DFT results

Task: estimate the r2SCAN with semicore states result for an O atom (bonded to 1 In, 1 Ga and 1 Zn at 1.82 to 2.13 Å) (the higher in coupling of 2 such) in low-density a-InGaZnO4 model with ρ = 4.75 g·cm⁻³ (defect-free, quenched sample 2) (remark: such values missed their lab check; a learned potential made the glass).
Answer: electric quadrupole coupling constant C_Q of the O-17 nucleus 5.40 MHz